Calculated properties

[r²SCAN] zinc-blende ZnSe, Mgᵢ center: Mg–Se nearest-neighbour bond length for charge +2 = 2.48 Å